DFT results

We ran PBE+D4 on CdZn3S4 (Amm2) and found that its mean atomic volume is 22.1 Å³/atom.